Simulation summary

Sn⁻ formation from gaseous Sn(SiH3) by electron attachment with loss of neutral SiH3 | B2GP-PLYP-D3(BJ)//ωB97X-D3(BJ) (remark: not checked against measurements) | thermodynamic threshold (T = 0 K): 1.05 eV
sphalerite-structure GaN:(Zn,Nb) with 33.3 at.% Zn and 16.7 at.% Nb relative to all cations, fully relaxed, single Ga24Zn16Nb8N48 SQS | GGA-PBEsol (remark: not checked against measurements) | unit-cell parameter a: 4.578 Å
gaseous ZrCpH3, name: (cyclopentadienyl)trihydridozirconium | ωB97M-V without VV10//ωB97X-D3(BJ) (remark: not checked against measurements) | isotropic static electronic polarizability: 14.7 Å3
Al7BN8 (Cm, No. 8), zirconium at the boron position (Zr_B), chemically ordered alloy | r²SCAN | nearest-neighbor Zr-N distance (charge state +1): 2.05 Å | off-centre displacement of the Zr atom at charge +1: 0.18 Å | nearest-neighbor Zr-N distance (charge state 0): 2.09 Å | off-centre displacement of the Zr atom at charge 0: 0.34 Å | nearest-neighbor Zr-N distance (charge state -1): 2.06 Å | off-centre displacement of the Zr atom at charge -1: 0.20 Å
amorphous gallium-zinc oxide (2:1 Ga:Zn), Ga atom (neighbours O at 1.89, 1.91 and 1.93 Å; nearest metal Zn at 2.81 Å; 2.07 Å from the defect) with the most spin in its sphere at an O vacancy holding one H (charge 0; as H on metal; the missing O was bonded to 2 Ga and 1 Zn; nearest metals Ga at 1.7 Å, Ga at 2.1 Å, Zn at 2.2 Å, Ga at 3.1 Å and Ga at 3.3 Å) | LAK on r2SCAN geometries (remark: a learned potential made the glass; it may ionize in a larger cell; this form is never the stable one in HSE06) | local s spin magnetization inside the PAW sphere: 0.174 electrons | p-orbital spin population in the atom's PAW sphere: 0.096 electrons | l = 2 spin population in the atom's PAW augmentation sphere: 0.003 electrons
self-trapped holes (a peroxide at charge +2) in amorphous In-Ga-Zn oxide (In:Ga:Zn = 1:4:1), on atoms within a few Å of an O site at the top of the valence band, originally bonded to Ga at 1.84 Å, Zn at 2.04 Å, Ga at 2.18 Å, In at 2.27 Å, Fermi level at the conduction band minimum, against the perfect film | HISS (remark: a learned potential made the glass; not checked against measurements, and a related check on crystals missed; one site in one model; includes a lasting rearrangement of the glass) | defect formation energy, q = +2: 4.63 eV
reaction TiCp2* + H* → Ti(Cp)* + CpH* on Al-terminated Al3Ti(110) | optB88-vdW//rev-vdW-DF2 (remark: this method puts whole depositions too far uphill; a bond is so stretched that an adsorbate may be little more than its pieces) | ΔE of reaction with adsorbates at infinite separation: -0.33 eV
W(NtBu)2(NMe2)2 adsorbed on fluorinated monoclinic HfO2(-111), with 18.3 F per nm², non-dissociative adsorption, θ = 0.57 nm⁻² | ωB97M-V//r2SCAN+rVV10 (remark: not checked against measurements; the surface is metastable, as it has a lower form; a bond of the surface opens) | adsorption energy, negative when adsorption is favourable: -1.18 eV